DFT results

BeZnSnSiAs₄ in I4̄, No. 82
functional: r2SCAN+D3(BJ)
remark: doubtful: it includes the strain energy of another functional's geometry
formation energy referenced to the I4̄ phases of Be₂SnSiAs₄ and Zn₂SnSiAs₄: 17.89 meV/atom